Within r2SCAN+rVV10, Cs$_3$CuHf$_2$Te$_{10}$ in P-1 is found to have a ΔE$_{hull}$ of 0.0 meV per atom, a cohesion energy of 3.65 eV atom⁻¹, a mass per unit volume of 5.81 g cm⁻³ and a SOC-corrected formation energy of -0.845 eV atom⁻¹.